DFT results

| Compound | Case | Functional | Remark | Result |
|---|---|---|---|---|
| tellurantimony (Sb2Te3) | H substituting for Te, 6c site, 3-fold coordinated by antimony, average site–Sb distance 3.00 Å | r2SCAN+rVV10 | - | shortest H–Sb bond length, q = +1 1.79 Å; displacement of H from the lattice site in charge state +1 1.19 Å; shortest H–Sb bond length, q = -1 1.74 Å; displacement of H from the lattice site in charge state -1 1.38 Å |
| CN adlayer on the Ir(211) surface | 1.09 nm² surface supercell | optB88-vdW//rev-vdW-DF2 | the surface itself rearranges; may be far too high, as forms that rebuild the surface were set aside | average formation energy per adsorbate at a coverage of 16.4 nm⁻², relative to gas-phase CH4, NH3 and H2 3.25 eV |
| bare α-Al2O3(0001) | surface Al atom (bonded to 3 O, and to Cl of the adsorbate; 0.4 Å above the adsorbate-free surface's top heavy atom) beside intact adsorbed AlMe2Cl, coverage 0.73 per nm² | PBEsol ΔSCF on r2SCAN+rVV10 geometries | its lab check passed, but had no case like this; its calibration, in a metal, may not carry over | EB(Al 2p3/2) (adsorbate-free surface E_vac = 0, calibrated to one experimental line) 78.92 eV |
| diffusion of the Sc self-interstitial along the Σ5 (210)[001] symmetric tilt grain boundary in L12 Al3Sc | - | PBEsol | not checked against measurements; the defect's lowest form includes an antisite, and might come apart; a path might leave an antisite behind; may depend on the cell's width | migration barrier Em, [1-20] direction 2.45 eV; excess migration barrier over bulk for the easiest direction 0.92 eV; migration barrier in the easiest direction minus the bulk's, plus the segregation energy -2.85 eV |